Simulation summary

At the vdW-DF-cx level, the (100) surface of Ta3W2Mo2 in P-1 (8.1 Å film) shows a density of states within about 0.2 eV of the Fermi level of 0.814 states/eV per atom.
At the DFT-HSE06 level, the (110) facet of NiCu3 in P4/mmm (film 3.5 angstroms in thickness) (remark: doubtful) shows a density of states within about 0.2 eV of the Fermi level of 0.193 states/eV per atom.
At the DFT-r2SCAN level, the (110) facet of Ba3Pd2Zn4 in C2/m (film 8.3 angstroms in thickness) shows a density of states within about 0.2 eV of the Fermi level of 0.606 states/eV per atom.
According to MS-PBEl, Zr2O in P-3m1 has a density of states within about 0.2 eV of the Fermi level of 0.302 states/eV per atom and a mean Fermi velocity of 5.386 10⁵ m/s.